Computed values

r2SCAN+rVV10 predicts that ilmenite-type SnTiO$_{3}$ [No. 148] has an electron density-of-states effective mass of 9.0 m0, a conduction band effective density of states N$_{c}$ at room temperature of 6.8e+20 per cm³, an energy separation to the next conduction band of 0.07 eV, a hole eff. mass of 0.46 m0, a density of states effective mass of holes of 0.46 m0 and a N$_{v}$ at room temperature of 7.7e+18 per cm³.
DFT-r2SCAN gives trigonal Li$_{5}$AtCl$_{4}$ [No. 156] an electron density-of-states effective mass of 0.73 m0, a conduction band effective density of states N$_{c}$ at room temperature of 1.6e+19 per cm³, an energy separation to the next conduction band of 0.40 eV, a hole eff. mass of 0.98 m0, a density of states effective mass of holes of 1.4 m0 and a N$_{v}$ at room temperature of 4.3e+19 per cm³.
DFT-r2SCAN gives Ca2Cu(Te2O4F2)(TeO3)2 [P-1] an electron density-of-states effective mass of 13 m0, a conduction band effective density of states N$_{c}$ at room temperature of 1.2e+21 per cm³, an energy distance to the next-lowest conduction band with the same spin orientation of 1.49 eV, a hole eff. mass of 35 m0, a density of states effective mass of holes of 12 m0 and a N$_{v}$ at room temperature of 1e+21 per cm³.
r2SCAN+rVV10 predicts that RbGaSbH [P3m1] has an electron density-of-states effective mass of 0.13 m0, a conduction band effective density of states N$_{c}$ at room temperature of 1.1e+18 per cm³, an energy separation to the next conduction band of 2.35 eV, a hole eff. mass of 0.40 m0, a density of states effective mass of holes of 1.3 m0 and a N$_{v}$ at room temperature of 3.6e+19 per cm³.